Calculated properties

- MgAg$_{2}$MnO$_{4}$ (P2/m), -0.75% equibiaxial strain in (001): HSE06 maximum distance from Ag to its first-shell neighbors 2.090 Å, relative change in the (001) interplanar spacing 0.268 %
- Ag2SnSe3 (Cmc21), -1.5% biaxial strain in the (001) plane: r2SCAN maximum distance from Ag to its first-shell neighbors 2.680 Å, relative change in the (001) interplanar spacing 1.475 %
- BaYAgSe3 (Cmcm), -2% biaxial strain in the (001) plane: r2SCAN maximum distance from Ag to its first-shell neighbors 2.619 Å, relative change in the (001) interplanar spacing 1.153 %
- Ag$_{3}$AuCd$_{2}$O$_{8}$ (P-1), -1.2% equibiaxial strain in (010): r2SCAN maximum distance from Ag to its first-shell neighbors 2.011 Å, relative change in the (010) interplanar spacing 1.248 %
- Ag$_{4}$Sn (C2/m), +1.2% equibiaxial strain in (100): r2SCAN maximum distance from Ag to its first-shell neighbors 3.021 Å, relative change in the (100) interplanar spacing -1.679 %
- YAgSe$_{2}$ (C2/m), +1.5% equibiaxial strain in (100): r2SCAN maximum distance from Ag to its first-shell neighbors 2.977 Å, relative change in the (100) interplanar spacing -1.142 %
- Ag$_{2}$SiO$_{3}$ (P2$_{1}$2$_{1}$2$_{1}$), uniaxially strained by +1.6% along [010]: r2SCAN maximum distance from Ag to its first-shell neighbors 2.920 Å, mean ε$_{trans}$ -0.689 %
- Ru$_{4}$Cu$_{3}$Ag$_{2}$ (Imm2), under an applied pressure of 4 GPa: r2SCAN maximum distance from Ag to its first-shell neighbors 2.818 Å, (V − V$_{0}$)/V$_{0}$ -1.874 %
- Ni$_{3}$AgSb$_{2}$Bi (Cm), uniaxially strained by -0.75% along [001]: r2SCAN maximum distance from Ag to its first-shell neighbors 3.334 Å, mean ε$_{trans}$ 0.289 %
- Ni2AgCu6Sn3 (Imm2), at 20 GPa: r2SCAN maximum distance from Ag to its first-shell neighbors 2.689 Å, (V − V$_{0}$)/V$_{0}$ -10.59 %
- Au$_{8}$Ag$_{3}$ (C2/m), -1.5% equibiaxial strain in (001): r2SCAN maximum distance from Ag to its first-shell neighbors 2.983 Å, relative change in the (001) interplanar spacing 2.361 %
- AgAlS2 (Pna21), +3% uniaxial strain along [001]: HSE06 maximum distance from Ag to its first-shell neighbors 2.615 Å, mean ε$_{trans}$ -0.931 %
- Au$_{8}$AgSn$_{2}$ (C2/m), uniaxially strained by -0.5% along [100]: PBEsol maximum distance from Ag to its first-shell neighbors 2.933 Å, mean ε$_{trans}$ 0.193 %
- AgIn5 (Cmmm), -1.6% biaxial strain in the (100) plane: r2SCAN maximum distance from Ag to its first-shell neighbors 3.230 Å, relative change in the (100) interplanar spacing 2.147 %
- Ag$_{2}$Cu$_{4}$Pt (Imm2): r2SCAN maximum distance from Ag to its first-shell neighbors 2.944 Å
- PdAgCuS4 (Imma), at 6 GPa: r2SCAN maximum distance from Ag to its first-shell neighbors 2.433 Å, (V − V$_{0}$)/V$_{0}$ -6.322 %